cubic SnCa₆O₈ (space group Fm3̄m), without spin polarization
functional: r2SCAN+rVV10
E_form: -3.04 eV atom⁻¹

Heusler Ni2FeSi (space group Fm-3m)
functional: r²SCAN
net magnetization: 0.00 Bohr magnetons per atom

tetragonal CoPrB (space group P4/nmm)
functional: r2SCAN+rVV10
E_form: -0.36 eV atom⁻¹

orthorhombic Cu₂OF₂ (space group Fddd)
functional: r2SCAN+U
net magnetization: 0.00 Bohr magnetons per atom